crystal & case & functional & remark & result \\
\hline
Re_3 on β-Si3N4(10-10) (4.5 NH2 nm⁻² and 4.5 NH nm⁻²) & most favorable adsorption geometry found, cluster unreacted with the surface & PBEsol & the same calculation in r2SCAN+rVV10 missed its lab check; may include a change of the surface itself; rests on an intact structure that is metastable against reacting with the surface & Eb = [n E_adatom/slab − E_cluster/slab − (n − 1) E_slab]/n 3.61 eV; detachment energy of one atom to an isolated adatom 5.09 eV; energy per atom above the bulk-metal reference 4.50 eV; cohesive energy per atom of the adsorbed cluster, including its bonding to the surface, vs. free atoms (positive = bound) 4.29 eV \\
cluster of 6 Fe atoms on α-cristobalite SiO2(101) terminated by 2.4 OSi(CH3)3 and 2.4 OH groups per square nanometer & most favorable adsorption geometry found, cluster unreacted with the surface & HSE06+D3(BJ)//r2SCAN+rVV10 & the same calculation in r2SCAN+rVV10 missed its lab check; may include a change of the surface itself; an atom lies within the surface; includes the cost of raising sunken adatoms to the surface; rests on an intact structure that is metastable against reacting with the surface & Eb = [n E_adatom/slab − E_cluster/slab − (n − 1) E_slab]/n 1.23 eV \\